BEEF-vdW run on Hf2B (C2/m), compare: mixture finished: BEEF-vdW formation energy = -0.473 eV atom⁻¹, BEEF-vdW ensemble standard deviation of the formation energy = 0.063 eV atom⁻¹, uncertainty in the energy above the competing-phase mixture = 14 meV per atom, share of ensemble functionals that energetically favor it over the mixture of competing phases = 1 %
BEEF-vdW run on cubic MoO (I4_132, No. 214), compare: mixture finished: BEEF-vdW formation energy = -1.344 eV atom⁻¹, BEEF-vdW ensemble standard deviation of the formation energy = 0.197 eV atom⁻¹, uncertainty in the energy above the competing-phase mixture = 46 meV per atom, share of ensemble functionals that energetically favor it over the mixture of competing phases = 7 %
BEEF-vdW run on rhombohedral BaLi4Te3 (R-3m, No. 166), compare: mixture finished: BEEF-vdW formation energy = -1.239 eV atom⁻¹, BEEF-vdW ensemble standard deviation of the formation energy = 0.111 eV atom⁻¹, uncertainty in the energy above the competing-phase mixture = 9 meV per atom, share of ensemble functionals that energetically favor it over the mixture of competing phases = 4 %
BEEF-vdW run on Ca2ScS3 (P-3m1), compare: mixture finished: BEEF-vdW formation energy = -2.082 eV atom⁻¹, BEEF-vdW ensemble standard deviation of the formation energy = 0.222 eV atom⁻¹, uncertainty in the energy above the competing-phase mixture = 20 meV per atom, share of ensemble functionals that energetically favor it over the mixture of competing phases = 1 %
BEEF-vdW run on monoclinic Cu5Zr3 (C2/c, No. 15), compare: mixture finished: BEEF-vdW formation energy = -0.142 eV atom⁻¹, BEEF-vdW ensemble standard deviation of the formation energy = 0.045 eV atom⁻¹, uncertainty in the energy above the competing-phase mixture = 2 meV per atom, share of ensemble functionals that energetically favor it over the mixture of competing phases = 0.00 %
BEEF-vdW run on monoclinic ordered NiTe0.5S0.5 (C2/m, No. 12), compare: mixture finished: BEEF-vdW formation energy = -0.280 eV atom⁻¹, BEEF-vdW ensemble standard deviation of the formation energy = 0.070 eV atom⁻¹, uncertainty in the energy above the competing-phase mixture = 16 meV per atom, share of ensemble functionals that energetically favor it over the mixture of competing phases = 72 %
BEEF-vdW run on monoclinic ZnAu6Mn (P2_1/m, No. 11), compare: mixture finished: BEEF-vdW formation energy = -0.118 eV atom⁻¹, BEEF-vdW ensemble standard deviation of the formation energy = 0.078 eV atom⁻¹, uncertainty in the energy above the competing-phase mixture = 4 meV per atom, share of ensemble functionals that energetically favor it over the mixture of competing phases = 14 %